According to DFT (r2SCAN), a regular Al-O bond near the interface of amorphous Al2O3 on bixbyite In2O3(001) (0.4 Å into the amorphous Al2O3 from interface 1, total charge 0, reaction: Al-O + H2O → Al-OH + H-O) (remark: one path at one site in one model; the bonds that change differ from those named; not checked against measurements) has an energy of the initial state relative to the neutral site alone and H2O in the gas of 0.09 eV, an energy of the transition state relative to the neutral site alone and H2O in the gas of 1.34 eV and an energy of the final state relative to the neutral site alone and H2O in the gas of 0.40 eV.

At the B2GP-PLYP-D3(BJ)//ωB97X-D3(BJ) level, the gas-phase dissociation Ge(O)Me2 → Ge(O)Me + CH3 (remark: not checked against measurements) shows a bond dissociation energy at 0 K of 2.89 eV.

According to PBE0-D3(BJ)/SMD//B3LYP-D4, the H<sub>2</sub>SO<sub>4</sub>-facilitated splitting of the Si–N linkage of Si(OH)<sub>3</sub>-NH<sub>2</sub> (a molecular model of silicon nitride) by water in aqueous media (with 3 extra water molecules treated explicitly, 1 mol L⁻¹ preassembled etchant, via an associative pathway) (remark: this method missed its lab check) has a Gibbs energy of the reactant complex relative to the separated reactants (25 °C) of -27.2 kJ/mol, a Gibbs energy of the first transition state relative to the separated reactants (Si-O forms, 25 °C) of -8.7 kJ/mol, a Gibbs energy of the first intermediate relative to the separated reactants (adduct, 25 °C) of -27.7 kJ/mol, a Gibbs energy of the second transition state relative to the separated reactants (H transfer, 25 °C) of -23.6 kJ/mol, a Gibbs energy of the second intermediate relative to the separated reactants (adduct, 25 °C) of -21.1 kJ/mol and a Gibbs energy of the third transition state relative to the separated reactants (Si-N breaks and H transfer, 25 °C) of -4.8 kJ/mol.

According to r²SCAN with semicore states, a Ga atom (bonded to 4 O at 1.81 to 1.94 Å) in amorphous InGaZnO4 (cooled at 270 K/ps) (defect-free, quenched sample 5) (remark: such values missed their lab check; a learned potential made the glass) has a quadrupole coupling C_Q of ⁷¹Ga of -26.6 MHz.